a near-interface Al-O bond (regular, non-defective) in the Al2O3/Si(001) stack (1.8 Å into the amorphous Al2O3 from interface 1, the upper (001) face of Si against Al2O3, total charge 0, reaction: Al-O + H2O → Al-OH + H-O) was studied in r2SCAN+rVV10 (remark: one path at one site in one model; an end point may not be fully relaxed; not checked against measurements), where its energy of the reaction-path end point relative to the neutral site and H2O at infinite separation equals -0.72 eV.